First-principles data

| formula | symmetry | case | method | BEEF-vdW ensemble uncertainty in the H adsorption energy [eV] |
|---|---|---|---|---|
| ordered Hf2.5Zr0.5S4(100) surface | Cm | slab: large | the study of adsorption in BEEF-vdW (on RPBE's structures) | 0.13 |